Q: What does HSE give for CdZn₄Te₅ (R3m) (remark: without LO-TO splitting)?
A: The highest phonon wavenumber at q = 0 (without LO–TO splitting) is 196 cm⁻¹.